SiY₂Zn₅ (Cmcm, No. 63), (1 1 2) surface
functional: r2SCAN
E_surf: 1.4 J/m^2